Q: What does r2SCAN+D3(BJ) give for C8H6S2 in P21/c?
A: The lowest optical phonon frequency at Γ (imaginary shown as negative) is 35.62 cm⁻¹.

Q: What does PET-OMAD-S (machine-learned potential) give for ordered AuIn0.5Al0.5S0.5Se1.5 in P1, no. 1?
A: The lowest optical phonon frequency at Γ (imaginary shown as negative) is 44.19 cm⁻¹.

Q: What does r2SCAN+D3(BJ) give for C7H4Cl2O in P21, no. 4 (at 2 GPa)?
A: The lowest optical phonon frequency at Γ (imaginary shown as negative) is 25.36 cm⁻¹.

Q: What does PET-OMat-S (machine-learned potential) give for WMo2Pt2 in I4mm?
A: The lowest optical phonon frequency at Γ (imaginary shown as negative) is 103.7 cm⁻¹.

Q: What does PET-OMat-S (machine-learned potential) give for Ru2NiAgAl6 in Amm2?
A: The lowest optical phonon frequency at Γ (imaginary shown as negative) is -25.57 cm⁻¹.

Q: What does GGA-PBEsol give for BeMg3S2Te2 in R3m, no. 160?
A: The lowest optical phonon frequency at Γ (imaginary shown as negative) is 29.39 cm⁻¹, the mean clamped-ion dielectric constant is 5.420 and the isotropically averaged refractive index n(λ → ∞) is 2.328.

Q: What does DFT-LDA give for Hf2ZrCo3 in P4/mmm, no. 123 (remark: doubtful)?
A: The lowest optical phonon frequency at Γ (imaginary shown as negative) is 55.94 cm⁻¹.

Task: estimate the MACE-MPA-0 (machine-learned potential) result for Hf2Ti2Ge3 in C2/m, no. 12.
Answer: lowest optical phonon frequency at Γ (imaginary shown as negative) 64.87 cm⁻¹

Task: estimate the GGA-PBEsol result for Ba4Pd4Li3AuZn4 in R3m.
Answer: lowest optical phonon frequency at Γ (imaginary shown as negative) 50.12 cm⁻¹

Q: What does SevenNet-0+D3(BJ) (machine-learned potential) give for CdInAsTe in R3m, no. 160?
A: The lowest optical phonon frequency at Γ (imaginary shown as negative) is 33.52 cm⁻¹.

Q: What does PET-OMat-S (machine-learned potential) give for YIr2Ge2 in P4/nmm, no. 129?
A: The lowest optical phonon frequency at Γ (imaginary shown as negative) is 47.38 cm⁻¹.

Q: What does SevenNet-0 (machine-learned potential) give for ZrTi2NbN4 in R3m, no. 160?
A: The lowest optical phonon frequency at Γ (imaginary shown as negative) is 105.2 cm⁻¹.

Q: What does PET-OMat-S (machine-learned potential) give for In2Ga5N6Sb in R3m, no. 160?
A: The lowest optical phonon frequency at Γ (imaginary shown as negative) is 21.84 cm⁻¹.

Q: What does PET-OMat-S (machine-learned potential) give for FePd4Pt4 in C2/m?
A: The lowest optical phonon frequency at Γ (imaginary shown as negative) is 70.12 cm⁻¹.

Task: estimate the GGA-PBEsol result for HfPtS4 in I41md, no. 109.
Answer: lowest optical phonon frequency at Γ (imaginary shown as negative) -87.05 cm⁻¹

Task: estimate the PET-OMat-S (machine-learned potential) result for dinickel silicide (Ni2Si) in Fm-3m, no. 225.
Answer: lowest optical phonon frequency at Γ (imaginary shown as negative) 243.4 cm⁻¹